α-cristobalite SiO2(101) with a single-silanol density of 4.9 nm⁻², band of the bend of CH bonded to two C and Ir (the 6th highest in wavenumber of 8 such; one mode per cell) at the reacting site after the step O-H* + Ir(EtCp)(cod) → O-Ir(cod)* + EtCpH (cod = 1,5-cyclooctadiene), 1.6 nm² surface cell / rev-vdW-DF2 (remark: such values missed their lab check in r2SCAN+rVV10; the product may have lower forms) / harmonic normal-mode frequency: 918 cm^-1